Computed values

Within ωB97M-V/SMD//B3LYP-D4, the aqueous cleavage of the Si-N bond of Si(NH2)2(OH)-N(SiH3)2 (a cluster model of silicon nitride) by OH⁻ with N(CH3)4⁺ (3 further explicit waters, etchant at 1 mol/L, its parts already together, associative path) (remark: this method missed its lab check; ωB97M-V's Si-N barriers are far below those from measured etch rates) is found to have a Gibbs free energy barrier at 25 °C (largest rise from the reactants or any preceding minimum) of 57.2 kJ mol⁻¹ and a log10 of the reaction rate per bond in 1/s from the Eyring equation at 25 °C with the preassociated etchant complex at 1 M of 2.8.
the rupture of the Si–N linkage of SiF3–NHSiH3 (a molecular model of silicon nitride) on reaction with the F⁻ ion in water (explicit solvation by 4 further H2O, 1 mol dm⁻³ etchant, by an associative mechanism) was studied in r2SCAN-D4/SMD//B3LYP-D4 (remark: this method missed its lab check; ωB97M-V's Si-N barriers are far below those from measured etch rates), where its Gibbs free energy barrier at 25 °C (largest rise from the reactants or any preceding minimum) equals 34.9 kJ mol⁻¹ and its log10(k_Eyring/s⁻¹) per bond at 25 °C with 1 mol/L etchant equals 6.7.